Computed values

We ran WC on HfWNbC3 [P3m1] (remark: doubtful: it includes the strain energy of another functional's geometry) and found that its formation energy from the elements is -0.53 eV per atom.
When Pt2CuAl4 [R-3m] is calculated with SCAN (remark: doubtful: it includes the strain energy of another functional's geometry), the formation energy from the elements is -1.03 eV per atom.
We ran DFT-PBEsol on YSc2ZnN [P4/mmm] and found that its density of states within about 0.2 eV of the Fermi energy is 0.857 states/eV per atom, its polycrystalline shear modulus in the Voigt-Reuss-Hill approximation is 69.62 GPa, its E_Hill is 170.4 GPa, its single-crystal elastic constant C11 is 191.5 GPa, its single-crystal elastic constant C12 is 80.84 GPa and its single-crystal elastic constant C13 is 39.88 GPa.
We ran HISS on hcp Co (under uniaxial strain of -1.6% in the [1-100] direction) and found that its density of states within about 0.2 eV of the Fermi energy is 0.481 states/eV per atom, its degree of spin polarisation around EF is -58.68 % and its largest single-site spin moment (m_max) is 2.097 μ_B. In experiments on unstrained Co (P63/mmc), the ordered moment is 1.72 μB (for Co, 0 K, neutron diffraction).